Crystal & Symmetry & Theory & Result \\
\hline
orthorhombic La3Ag11 & Immm & DFT-r2SCAN & bulk modulus B 77 GPa \\
monoclinic Cs2Mn3PuF12 & C2/m & r2SCAN+U & per-atom electron population of the occupied Cs(5p) states 6.0; DOS-weighted average of E − E_F over occupied Cs 5p states -8.45 eV; per-atom electron population of the occupied Mn(3d) states 5.0; DOS-weighted average of E − E_F over occupied Mn 3d states -3.10 eV; per-atom electron population of the occupied Pu(6d) states 1.0; DOS-weighted average of E − E_F over occupied Pu 6d states -5.89 eV \\
tetragonal YPt2Au & I-4m2 & DFT-r2SCAN & heat of formation -0.91 eV per atom \\
orthorhombic BeGeN2 & Pna21 & DFT-r2SCAN & shear modulus G 157 GPa; tensile modulus 377 GPa; transverse contraction ratio 0.20; mass per unit volume 4.96 g/cm3; bulk modulus (K) 208 GPa; elastic anisotropy index Aᵁ 0.11 \\
tetragonal Ca4ScS5 & I4/mmm & DFT-r2SCAN & interband contribution to ε_2 at 0.5 eV 0.01; interband contribution to ε_2 at 0.75 eV 8.1; interband contribution to ε_2 at 1 eV 5.4; interband contribution to ε_2 at 1.25 eV 2.2; interband contribution to ε_2 at 1.5 eV 0.93; interband contribution to ε_2 at 2 eV 0.21 \\
tetragonal ThRh4B4 & P42/nmc & DFT-r2SCAN & first-neighbor distance r(B–B) 1.79 Å; NN Rh–B separation 2.22 Å; NN Th–Rh separation 3.00 Å \\
tetragonal Ti4WRu5 & P4/mmm & DFT-r2SCAN & NN Ti–Ru separation 2.63 Å; NN W–Ru separation 2.73 Å \\
monoclinic Rb2RuBr4Cl2 & C2/m & r2SCAN+rVV10 & volume 29.5 Å3/atom \\
monoclinic PbCo2(HPO3)3 & Cm & r2SCAN+U shifted to the HSE06 gap & direct-transition absorption onset at α = 1 × 10⁴ cm⁻¹ 5.31 eV; theoretical onset energy in excess of the band gap E_g 0.79 eV; direct-transition absorption onset at α = 10 × 10⁴ cm⁻¹ 6.59 eV; direct-transition absorption coefficient α(589 nm) 0.00 per μm; ideal solar cell efficiency for a 0.5 μm thick absorber with direct absorption only 0.0 % \\
trigonal RbTlNpBr6 & P-31c & r2SCAN+U & electric field gradient (EFG) V_zz at bromine nuclei 13.0 ×10²¹ V/m²; EFG asymmetry (Br) 0.40; Br NQCC (absolute value) 96.7 MHz; highest Br NQR frequency 49.6 MHz \\
RbCaSbS4 & P21/m & r2SCAN+rVV10 & electric field gradient (EFG) V_zz at rubidium nuclei 2.15 ×10²¹ V/m²; EFG asymmetry (Rb) 0.42; Rb NQCC (absolute value) 6.93 MHz; highest Rb NQR frequency 3.56 MHz; electric field gradient (EFG) V_zz at calcium nuclei 1.83 ×10²¹ V/m²; EFG asymmetry (Ca) 0.86 \\
Cs2AcPu2O7 & P1 & DFT-r2SCAN & electron DOS mass m_de 11 m_e; conduction-band effective DOS at 300 K 8.7e+20 cm^-3; energy separation to the next conduction band of the same spin 0.17 eV; valence-band hole effective mass 16 m_e; effective hole mass for density of states calculations 11 m_e; valence band effective density of states N_v at 300 K 9.1e+20 cm^-3 \\